GGA-PBEsol predicts that the Ru-Rh compound RuRh₃ (space group P6̄m2, hexagonal) has an elastic Debye temperature θD of 453.1 K. In the lab, Rh0.75Ru0.25 (alloy, Fm-3m) shows a Debye temperature of 396.9 K (calorimetric, from 1.4 to 4.2 K data, low-temperature specific heat).
r²SCAN gives Si₂Se₂SO (space group C2, monoclinic) a maximum zone-centre vibrational frequency of the computational cell of 1015 1/cm and an enthalpy of mixing ΔH_mix from the C2 end members Si₂S₃O and Si₂Se₃O of 0.202 meV/atom.